DFT results

| crystal | symmetry | case | theory | remark | result |
|---|---|---|---|---|---|
| HfZrO4 | Pc | Ta on Hf's site next to a vacancy of O, polar orthorhombic phase, Hf and Zr in alternate (001) planes, charge 0, spin 1/2, on the O site with 2 Hf and 2 Zr at a mean 2.19 Å, about C1 symmetry, nucleus: Zr with 6 O at 2.07 to 2.21 Å, 3.32 Å from the atom with the most spin | DD-PBE0 on HSE06 geometries | not checked against measurements | quadrupole coupling eQVzz/h of ⁹¹Zr -40.5 MHz |
| baddeleyite (ZrO2) | - | Si substitutional on Zr paired with a N substitutional on O, charge +2, spin 1/2, on the O site with 3 Zr at a mean 2.09 Å, about C1 symmetry, nucleus: Zr with 6 O at 2.05 to 2.28 Å and 1 N at 2.24 Å, 2.24 Å from the atom with the most spin | PBEsol on HSE06 geometries | - | quadrupole coupling eQVzz/h of ⁹¹Zr 28.3 MHz; net spin on the atom (in its Voronoi cell) -0.006 electrons |
| zircon-type ZrSiO4 | - | vacancy on the Zr sublattice, charge -1, spin 1/2, about C1 symmetry, nucleus: Zr with 8 O at 2.11 to 2.29 Å, 4.22 Å from the atom with the most spin | HSE06 hybrid DFT | this charge is never the stable one; the state is in doubt | quadrupole coupling eQVzz/h of ⁹¹Zr -21.2 MHz; field-gradient asymmetry η 0.55; net spin on the atom (in its Voronoi cell) 0.000 electrons |
| α-quartz SiO2 | - | Na interstitial paired with a Zr substitutional on Si, charge 0, spin 1/2, about C1 symmetry, nucleus: Zr with 4 O at 1.97 to 2.06 Å, part of the defect and with the most spin | HSE06 hybrid DFT | not checked against measurements; this charge is never the stable one | quadrupole coupling eQVzz/h of ⁹¹Zr 66.5 MHz; field-gradient asymmetry η 0.55 |